Simulation summary

We ran SCAN on NbWGe2Si2 [C2/m] (remark: doubtful: it includes the strain energy of another functional's geometry) and found that its energy of formation is -0.24 eV per atom.

We ran PET-OMat-S (machine-learned potential) on CoAg2Cu2 [I4/mmm] and found that its energy of formation is 0.16 eV per atom.

We ran GGA-PBEsol on HfTiN [P4/nmm] and found that its energy of formation is -1.32 eV per atom.

We ran mBEEF on Pd9InPb2 [P-3m1] (remark: doubtful: it includes the strain energy of another functional's geometry) and found that its energy of formation is -0.37 eV per atom.